Computed values

crystal  space group  theory  ΔEf [eV atom⁻¹]  measured
ZrCa2I6  P2/m, No. 10  r2SCAN+rVV10  -1.5  -
HgCuPS4  Pna2_1, No. 33  r2SCAN+rVV10  -0.3  -
boron oxyfluoride  I4mm, No. 107  r2SCAN0  -2.8  B3O3F3 (phase not stated): formation enthalpy -2454 kJ/mol (298.15 K, solution calorimetry)
WMg2Te2Cl4  R3m, No. 160  r2SCAN+rVV10  -1.5  -